Computed values

Within PBEsol, HgLiNaSiSe₄ (space group #82) is found to have a longitudinal speed of sound in a polycrystal of 3.123 km/s, a transverse speed of sound in a polycrystal of 1.304 km/s and an elastic Debye temperature of 148.9 K.

Within PBEsol, IrTa₂ (space group #140) is found to have a formation energy of -0.40 eV per atom.